Calculated properties

RbNaS (P-6m2) / DFT-HSE06 / theoretical direct band gap: 2.837 eV
RbNaZnS$_2$ (C2/c), +5.4% shear strain between [010] and [100] / DFT-PBEsol / theoretical direct band gap: 2.246 eV
Ag$_4$SrP$_2$ (R-3m) / HISS (remark: doubtful) / theoretical direct band gap: 0.213 eV
Ba$_3$O$_2$S (P-3m1) / DFT-HSE06 / theoretical direct band gap: 3.162 eV
CdIn$_4$P$_4$S (R3m) / DFT-PBEsol / theoretical direct band gap: 0.461 eV
CaBaTi$_2$O$_6$ (Amm2) / LC-ωPBE / theoretical direct band gap: 9.588 eV
In₂LaNaBr₆ (R3) / HLE17 (remark: doubtful) / theoretical direct band gap: 1.278 eV
InSe (C2/m), +0.75% biaxial strain in the (100) plane / DSH / theoretical direct band gap: 2.369 eV [measured: unstrained InSe (rhombohedral, R3m): smallest direct gap = 1.35 eV]